DFT-r2SCAN predicts that Pt impurity at the Ni site of the NiSi₂(001)/Si(001) heterointerface (at a coverage of 1.69 × 10¹⁴ atoms cm⁻²) (remark: an idealized interface; this method failed its lab check) has a total energy with the impurity replacing Si in the interior of Si minus that with it at the main interface site of 1.35 eV, a ΔE vs. main interface site (Ni site, NiSi₂ atomic layer 1) of 0.00 eV, an energy of the impurity replacing Ni in the third atomic layer of NiSi₂ with respect to the main interface site of 0.03 eV, an energy at the Ni site in bulk NiSi₂ relative to the main interface site of 0.13 eV and an energy at the Si site in bulk NiSi₂ relative to the main interface site of 0.28 eV.

DFT-r2SCAN gives S in place of Ge or Si at the interface of Ti5Si3(0001) on Si0.5Ge0.5(111) (1.88×10¹⁴ per cm²) (remark: another sort of site lies lower; the contact is strongly strained; a lone dopant may differ; an idealized interface; this method failed its lab check) an interstitial site energy in the bulk-like region of Ti₅Si₃, referenced to the main interfacial site of -1.69 eV and an energy at the Si site in bulk Ti₅Si₃ relative to the main interface site of 1.55 eV.

DFT-r2SCAN predicts that a substitutional Sb impurity (Ge or Si site) at the Si₀.₇₅Ge₀.₂₅-on-Si(001) interface (at a coverage of 1.69 × 10¹⁴ atoms cm⁻²) (remark: the alloy is an ordered stand-in) has a relative energy (Ge site in the 2nd atomic layer of Si₀.₇₅Ge₀.₂₅ vs. main interface site) of 0.00 eV, an energy at the Si site in bulk Si₀.₇₅Ge₀.₂₅ relative to the main interface site of 0.02 eV and an energy at the Ge site in bulk Si₀.₇₅Ge₀.₂₅ relative to the main interface site of -0.01 eV.

DFT-HSE06 gives magnesium substitution for indium at the TiN(001)/InP(001) interface (at a coverage of 1.43 × 10¹⁴ atoms cm⁻²) (remark: a nearly equal site gives another shift; a lone dopant may differ; an idealized interface; the same calculation in r2SCAN failed its lab check on Si and Ge) an energy at the In site in bulk InP relative to the main interface site of 0.81 eV, an energy of the In-site substitutional defect in the fourth atomic layer on the InP side, relative to the primary interface site of 0.14 eV and a relative energy (In site in the 2nd atomic layer of InP vs. main interface site) of 0.00 eV.

DFT-r2SCAN predicts that substitutional S on the Ge site at the NiGe(212)/Ge(001) interface (at a coverage of 1.55 × 10¹⁴ atoms cm⁻²) (remark: a nearly equal site gives another shift; the contact is strongly strained; an idealized interface; this method failed its lab check) has a total energy with the impurity replacing Ge in the interior of Ge minus that with it at the main interface site of 1.73 eV, a ΔE (interstitial in Ge bulk minus main interface site) of 1.84 eV, a ΔE (substituting for Ge in Ge atomic layer 7, with respect to the main interfacial site) of 1.62 eV, a dopant energy on the Ge lattice site in the third Ge atomic layer from the interface, relative to the primary interface site of 0.63 eV, an energy on the substitutional site in the first atomic layer of Ge relative to the main interface site of 0.00 eV and a relative energy (Ge site in the 2nd atomic layer of NiGe vs. main interface site) of 0.05 eV.

DFT-r2SCAN gives substitutional Sc on the Al or Ga site at the Al₀.₅Ga₀.₅As/GaAs(001) heterointerface (at a coverage of 1.56 × 10¹⁴ atoms cm⁻²) an energy at the Ga site in bulk GaAs relative to the main interface site of 0.10 eV, a relative energy when substituting for Ga in the 8th GaAs atomic layer (main interface site = 0) of 0.10 eV, an energy of the Ga-site substitutional defect in the fourth atomic layer on the GaAs side, relative to the primary interface site of 0.10 eV, a relative energy (Ga site in the 2nd atomic layer of GaAs vs. main interface site) of 0.06 eV, a ΔE vs. main interface site (Al site, Al₀.₅Ga₀.₅As atomic layer 1) of 0.07 eV and a ΔE vs. main interface site (Ga site, Al₀.₅Ga₀.₅As atomic layer 1) of 0.00 eV.

DFT-r2SCAN predicts that the Si-on-Si₀.₇₅Ge₀.₂₅(001) heterojunction with Be incorporated on an interfacial Ge or Si lattice site (at a coverage of 1.66 × 10¹⁴ atoms cm⁻²) (remark: the alloy is an ordered stand-in) has an energy at the Si site in bulk Si₀.₇₅Ge₀.₂₅ relative to the main interface site of 0.00 eV, an energy at the Ge site in bulk Si₀.₇₅Ge₀.₂₅ relative to the main interface site of 0.04 eV, a ΔE (replacing Si in Si₀.₇₅Ge₀.₂₅ atomic layer 6, with respect to the main interface site) of -0.02 eV, an energy of the impurity replacing Ge in the third atomic layer of Si₀.₇₅Ge₀.₂₅ with respect to the main interface site of 0.08 eV, an energy of the impurity replacing Si in the third atomic layer of Si₀.₇₅Ge₀.₂₅ with respect to the main interface site of 0.00 eV and a relative energy (Si site in the 2nd atomic layer of Si₀.₇₅Ge₀.₂₅ vs. main interface site) of 0.02 eV.

DFT-HSE06 predicts that Se in place of Ge or Si at the interface of NiSi0.5Ge0.5(010) on Si0.5Ge0.5(001) (1.62×10¹⁴ per cm²) (remark: a nearly equal site gives another shift; an idealized interface; the same calculation in r2SCAN failed its lab check) has an energy at the Ge site in bulk Si₀.₅Ge₀.₅ relative to the main interface site of 1.38 eV, an energy of the impurity replacing Ge in the third atomic layer of Si₀.₅Ge₀.₅ with respect to the main interface site of 0.67 eV, a ΔE vs. main interface site (Ge site, Si₀.₅Ge₀.₅ atomic layer 1) of 0.10 eV, a ΔE vs. main interface site (Si site, NiSi₀.₅Ge₀.₅ atomic layer 1) of 0.00 eV and an energy at the Ge site in bulk NiSi₀.₅Ge₀.₅ relative to the main interface site of 0.66 eV.